| Formula | Theory | Remark | Shortest P–Mo bond length, charge state -1 [Å] | q_Bader(P), charge state -1 [e] |
|---|---|---|---|---|
| P-on-S substitutional defect in suspended monolayer 2H-MoS2 subjected to 4% equibiaxial tension | DFT-HSE06 | such sites, shapes and spins missed their lab check | 2.46 | -0.46 |